Calculated properties

At the r2SCAN meta-GGA level, a Ga atom (neighbours O at 1.86, 1.86 and 1.88 Å; nearest metal Ga at 2.82 Å; 1.63 Å from the defect) with the most spin in its sphere at an O vacancy with one H 2.3 Å away (charge 0; as H on metal; the missing O was bonded to 2 Ga and 1 Zn; the metals nearest to the vacant site are Ga at 1.6 Å, Zn at 2.6 Å, Ga at 2.9 Å, Zn at 3.4 Å and Ga at 3.4 Å) in amorphous In-Ga-Zn-O (In:Ga:Zn = 2:3:1) (remark: a learned potential made the glass; this form is never the stable one in HSE06) shows an integrated s spin density within the atom's PAW sphere of 0.173 electrons, a p-projected spin density integrated over the atomic PAW sphere of 0.135 electrons and a d component of the site-projected spin magnetisation (PAW sphere) of -0.001 electrons. At the HSE06 on r2SCAN geometries level, an O atom (neighbours Zn at 1.97 Å (which has 4 O), In at 2.14 Å (3 O), In at 2.19 Å (6 O), In at 2.25 Å (5 O); 2.92 Å from the defect) at an O vacancy holding one H (charge 0; as H on metal; the missing O was bonded to 2 In and 2 Zn; nearest metals Zn at 1.8 Å, Zn at 2.0 Å, Ga at 3.3 Å, In at 3.3 Å and In at 3.4 Å) in InGaZnO₄ (amorphous, low density, 5.24 g/cm³) (remark: a learned potential made the glass; it may ionize in a larger cell; this form is never the stable one in HSE06) shows an integrated s spin density within the atom's PAW sphere of 0.013 electrons and a p-projected spin density integrated over the atomic PAW sphere of 0.093 electrons. At the HSE06 on r2SCAN geometries level, an In atom (neighbours O at 2.01, 2.03, 2.24 and 2.43 Å; nearest metal In at 2.99 Å; 3.12 Å from the defect) with the most spin in its sphere at an O vacancy holding one H (charge 0; as H on metal; the missing O was bonded to 3 In; nearest metals In at 2.1 Å, In at 2.1 Å, In at 2.2 Å, In at 3.1 Å and Zn at 3.5 Å) in amorphous In-Zn-O with In:Zn = 5:1 (remark: a learned potential made the glass; the structure isn't a minimum in HSE06; it may ionize in a larger cell; this form is never the stable one in HSE06) shows an integrated s spin density within the atom's PAW sphere of 0.106 electrons, a p-projected spin density integrated over the atomic PAW sphere of 0.084 electrons and a d component of the site-projected spin magnetisation (PAW sphere) of 0.006 electrons. At the HSE06 on r2SCAN geometries level, a Ga atom (neighbours O at 1.81, 1.85, 1.86 and 1.91 Å; nearest metal Zn at 2.77 Å; 4.57 Å from the defect) at an O vacancy holding one H (charge 0; as H on metal; the missing O was bonded to 2 Ga and 1 Zn; nearest metals Ga at 1.7 Å, Ga at 2.0 Å, Zn at 2.1 Å, Zn at 2.5 Å and Zn at 3.4 Å) in amorphous Ga-Zn-O with Ga:Zn = 1:2 (remark: a learned potential made the glass; this form is never the stable one in HSE06) shows an integrated s spin density within the atom's PAW sphere of 0.002 electrons, a p-projected spin density integrated over the atomic PAW sphere of 0.002 electrons and a d component of the site-projected spin magnetisation (PAW sphere) of 0.001 electrons. According to HSE06 on r2SCAN geometries, an H atom (neighbours Zn at 1.66 Å (which has 4 O), Zn at 1.91 Å (4 O), In at 2.35 Å (4 O); nearest O at 2.60 and 2.82 Å) at an O vacancy holding one H (charge 0; as H on metal; the missing O was bonded to 2 In and 1 Zn; nearest metals In at 2.1 Å, In at 2.2 Å, Zn at 2.8 Å, In at 3.5 Å and Zn at 3.7 Å) in amorphous In-Zn-O with In:Zn = 2:1 (remark: a learned potential made the glass; it may ionize in a larger cell; this form is never the stable one in HSE06) has an integrated s spin density within the atom's PAW sphere of 0.007 electrons. At the HSE06 on r2SCAN geometries level, a Ga atom (neighbours O at 1.85, 1.91, 1.96 and 2.14 Å; nearest metal Ga at 2.79 Å; 1.73 Å from the defect) with the most spin in its sphere at an O vacancy (charge +1; the missing O was bonded to 2 Ga and 1 Zn; nearest metals Ga at 1.7 Å, Zn at 2.3 Å, Ga at 3.1 Å, Ga at 3.3 Å and Ga at 3.4 Å) in amorphous Ga-Zn oxide (Ga:Zn = 2:1) (remark: a learned potential made the glass; it may ionize in a larger cell; this form is never the stable one in HSE06) shows an integrated s spin density within the atom's PAW sphere of 0.157 electrons, a p-projected spin density integrated over the atomic PAW sphere of 0.101 electrons and a d component of the site-projected spin magnetisation (PAW sphere) of 0.009 electrons. At the HSE06 on r2SCAN geometries level, an O atom (neighbours Ga at 1.85 Å (which has 4 O), In at 2.14 Å (6 O), In at 2.26 Å (6 O); 2.76 Å from the defect) at an O vacancy with one H 2.8 Å away (charge 0; as H on metal; the missing O was bonded to 2 In and 1 Ga; the metals nearest to the vacant site are Ga at 1.8 Å, Ga at 2.3 Å, In at 2.4 Å, Zn at 2.5 Å and In at 2.9 Å) in amorphous In-Ga-Zn-O (In:Ga:Zn = 4:2:3) (remark: a learned potential made the glass; it may ionize in a larger cell; this form is never the stable one in HSE06) shows an integrated s spin density within the atom's PAW sphere of 0.004 electrons and a p-projected spin density integrated over the atomic PAW sphere of 0.029 electrons. At the HSE06 on r2SCAN geometries level, a Zn atom (neighbours O at 1.90, 2.02 and 2.27 Å; H at 1.62 Å; nearest metal Ga at 2.82 Å; 1.62 Å from the defect) at an O vacancy with one H 2.4 Å away (charge 0; as H on metal; the missing O was bonded to 1 Ga and 2 Zn; the metals nearest to the vacant site are Zn at 1.6 Å, Ga at 1.8 Å, Ga at 2.7 Å, Zn at 2.9 Å and Zn at 3.4 Å) in amorphous In-Ga-Zn-O (In:Ga:Zn = 1:3:6) (remark: a learned potential made the glass; this form is never the stable one in HSE06) shows an integrated s spin density within the atom's PAW sphere of 0.004 electrons, a p-projected spin density integrated over the atomic PAW sphere of 0.003 electrons and a d component of the site-projected spin magnetisation (PAW sphere) of 0.002 electrons. According to HSE06 on r2SCAN geometries, an H atom (neighbours Ga at 1.54 Å (which has 3 O), Ga at 1.93 Å (4 O); nearest O at 2.38 and 2.50 Å) at an O vacancy with one H 2.9 Å away (charge 0; as H on metal; the missing O was bonded to 3 Ga; the metals nearest to the vacant site are Ga at 1.4 Å, Ga at 1.8 Å, Ga at 2.6 Å, Ga at 3.4 Å and Ga at 3.5 Å) in non-crystalline Ga₂O₃ (remark: a learned potential made the glass; this form is never the stable one in HSE06) has an integrated s spin density within the atom's PAW sphere of 0.001 electrons. At the LAK on r2SCAN geometries level, an H atom (neighbours Zn at 1.58 Å (which has 3 O), In at 2.00 Å (4 O); nearest O at 2.45 and 2.76 Å) at an O vacancy holding one H (charge 0; as H on metal; the missing O was bonded to 2 In and 2 Zn; nearest metals In at 1.7 Å, In at 2.1 Å, Zn at 2.5 Å, Zn at 2.7 Å and Zn at 2.9 Å) in amorphous In-Ga-Zn oxide (In:Ga:Zn = 5:1:6) (remark: a learned potential made the glass; it may ionize in a larger cell; this form is never the stable one in HSE06) shows an integrated s spin density within the atom's PAW sphere of 0.016 electrons. According to LAK on r2SCAN geometries, an O atom (neighbours Ga at 1.86 Å (which has 3 O), In at 2.08 Å (4 O), In at 2.15 Å (5 O); 2.6 Å from the defect) at an O vacancy holding one H (charge 0; as H on metal; the missing O was bonded to 1 In and 2 Ga; nearest metals Ga at 1.7 Å, In at 2.2 Å, Ga at 2.8 Å, Ga at 2.8 Å and Ga at 3.3 Å) in amorphous In-Ga-Zn oxide (In:Ga:Zn = 1:3:2) (remark: a learned potential made the glass; this form is never the stable one in HSE06) has an integrated s spin density within the atom's PAW sphere of 0.006 electrons and a p-projected spin density integrated over the atomic PAW sphere of 0.069 electrons. According to LAK on r2SCAN geometries, a Ga atom (neighbours O at 1.86, 1.86, 1.88 and 1.90 Å; nearest metal Ga at 2.90 Å; 3.8 Å from the defect) at an O vacancy (charge +1; the missing O was bonded to 2 Ga and 1 Zn; nearest metals Ga at 1.7 Å, Zn at 1.7 Å, Ga at 2.9 Å, Ga at 3.1 Å and Ga at 3.3 Å) in amorphous In-Ga-Zn-O (In:Ga:Zn = 1:4:1) (remark: a learned potential made the glass; this form is never the stable one in HSE06) has an integrated s spin density within the atom's PAW sphere of 0.002 electrons, a p-projected spin density integrated over the atomic PAW sphere of 0.001 electrons and a d component of the site-projected spin magnetisation (PAW sphere) of 0.001 electrons. At the HSE06 on r2SCAN geometries level, a Ga atom (neighbours O at 1.83, 1.89, 1.94 and 1.99 Å; nearest metal Ga at 2.91 Å; 1.65 Å from the defect) at an O vacancy (charge +1; the missing O was bonded to 3 Ga; nearest metals Ga at 1.6 Å, Ga at 1.8 Å, Ga at 2.1 Å, In at 3.1 Å and Ga at 3.6 Å) in amorphous In-Ga-O with In:Ga = 1:2 (remark: a learned potential made the glass; it may ionize in a larger cell; this form is never the stable one in HSE06) shows an integrated s spin density within the atom's PAW sphere of 0.041 electrons, a p-projected spin density integrated over the atomic PAW sphere of 0.048 electrons and a d component of the site-projected spin magnetisation (PAW sphere) of 0.018 electrons. According to r2SCAN meta-GGA, a Ga atom (neighbours O at 1.85, 1.86 and 1.89 Å; H at 2.10 Å; nearest metal Ga at 2.70 Å; 1.72 Å from the defect) with the most spin in its sphere at an O vacancy holding one H (charge 0; as H on metal; the missing O was bonded to 3 Ga; nearest metals Ga at 1.6 Å, Ga at 1.7 Å, Ga at 2.3 Å, Ga at 3.3 Å and Ga at 3.4 Å) in amorphous Ga-Zn-O with Ga:Zn = 5:1 (remark: a learned potential made the glass; this form is never the stable one in HSE06) has an integrated s spin density within the atom's PAW sphere of 0.128 electrons, a p-projected spin density integrated over the atomic PAW sphere of 0.100 electrons and a d component of the site-projected spin magnetisation (PAW sphere) of 0.003 electrons. According to r2SCAN meta-GGA, an In atom (neighbours O at 2.09, 2.11, 2.16 and 2.28 Å; nearest metal Ga at 2.81 Å; 3.17 Å from the defect) with the most spin in its sphere at an O vacancy (charge +1; the missing O was bonded to 2 In, 1 Ga and 1 Zn; nearest metals Ga at 2.2 Å, Zn at 2.2 Å, In at 2.4 Å, In at 2.7 Å and In at 3.2 Å) in amorphous In-Ga-Zn oxide (In:Ga:Zn = 2:1:1) (remark: a learned potential made the glass; this form is never the stable one in HSE06) has an integrated s spin density within the atom's PAW sphere of 0.121 electrons, a p-projected spin density integrated over the atomic PAW sphere of 0.071 electrons and a d component of the site-projected spin magnetisation (PAW sphere) of 0.003 electrons. According to HSE06 on r2SCAN geometries, an O atom (neighbours Ga at 1.82 Å (which has 3 O), Zn at 1.90 Å (4 O), Zn at 1.98 Å (5 O); 5.04 Å from the defect) at an O vacancy (charge +1; the missing O was bonded to 2 Ga and 1 Zn; nearest metals Ga at 1.9 Å, Zn at 2.3 Å, Ga at 2.4 Å, Zn at 3.1 Å and Ga at 3.5 Å) in amorphous In-Ga-Zn-O (In:Ga:Zn = 1:1:2) (remark: a learned potential made the glass; this form is never the stable one in HSE06) has an integrated s spin density within the atom's PAW sphere of 0.006 electrons and a p-projected spin density integrated over the atomic PAW sphere of 0.049 electrons.